Simulation summary

At the PET-MAD-S 1.6+D3(BJ) (machine-learned potential) level, trigonal Ba3As2S8 in P-3m1, #164 shows a bulk modulus of 36 GPa.

Experiment gives unstrained CuInS2 (chalcopyrite, I-42d) a band gap of 1.55 eV (direct). At the evGW0@r2SCAN level, CuAu-type copper indium sulfide ((001)-plane biaxial strain: +1.6%) shows a calculated smallest direct gap of 0.459 eV and a median energy of the optical transitions of 4.785 eV.